CF3/Mo(110)
functional: rev-vdW-DF2
adsorbate net charge from Bader charge analysis: -0.71 e
ΔΦ upon adsorption (1 adsorbate per 1.12 nm²): 0.15 eV
highest-frequency harmonic mode of the adsorbate: 1075 1/cm